Crystal  Case  Method  Remark  min. d(Mn–Mn), intracluster [Å]  Shortest bond length to surface O [Å]  Total Bader charge of the cluster [e]  Hirshfeld net spin population N↑ − N↓ of the cluster [Bohr magnetons]  Adhesion energy of the cluster to the support, without cluster relaxation energy (positive = attractive) [eV]
Mn_3 supported on the 0.5 ML (2×1) phase of O chemisorbed in the threefold hollows of Mo(110)  lowest-energy configuration found, surface reaction allowed  r2SCAN+rVV10  it reacts with the surface, and a lower structure may well be missing  2.67  1.85  2.76  4.5  7.98